{"formula": "α-cristobalite SiO2(101) with 4.9 single silanols per nm²", "case": "band of the O-H stretch of weakly hydrogen-bonded OH bonded to Si (the higher in wavenumber of 2 such; one mode per cell) at the reacting site after the step O-SiMe3* + MoO2Cl2 → O-MoO2Cl* + SiMe3Cl (earlier: SiMe3(NMe2) binds at O-H and loses NMe2 as HNMe2), 1.6 nm² cell", "xc": "PBEsol", "remark": "the product may have lower forms", "mean length of the stretching bonds [Å]": 0.978}